DFT results

underdense amorphous InGaZnO₄ of density 5.53 g/cm³, Zn atom (bonded to 4 O; 3.88 Å from the defect) at interstitial H (charge -1; as H on metal; nearest metals Zn at 1.6 Å, Zn at 1.7 Å, In at 2.3 Å, Ga at 3.3 Å and Zn at 3.5 Å) by HSE06 on r2SCAN geometries (remark: such values missed their lab check; a learned potential made the glass; usually not the lowest form at this charge; the sign means little, as η is near 1) → C_Q(⁶⁷Zn) 18.7 MHz